Compound, Symmetry, Method, Mean interlayer distance [angstrom]
WTeSe, Pm, PBE+D3(BJ), 6.571
monoclinic Bi3SbSe2Te4, #8, PBE+D3(BJ), 9.795
monoclinic YInTe2Cl2, #7, PBE+D3(BJ), 6.516
monoclinic WReS4, #8, PBE+D3(BJ), 6.030
monoclinic NbWMo2S8, #6, PBE+D3(BJ), 5.889
HfTiS4, P2/m, PBE+D3(BJ), 5.636
GeP, C2/m, PBE+D3(BJ), 5.971
WMoO4, Cm, PBE+D3(BJ), 4.994
ZnWO4, C2/c, PBE+D3(BJ), 6.431
monoclinic InSe, #12, PBE+D3(BJ), 4.204
monoclinic HfTiSe2Te2, #10, PBE+D3(BJ), 6.305
monoclinic W3S3TeSe2, #8, r2SCAN+D3(BJ), 6.501
monoclinic CuAlI4, #12, PBE+D3(BJ), 6.639
VPt2Se6, C2/m, PBE+D3(BJ), 5.164
monoclinic Hf2S2SeTe, #6, PBE+D3(BJ), 6.135
monoclinic Bi2Sb2STeSe4, #6, PBE+D3(BJ), 9.543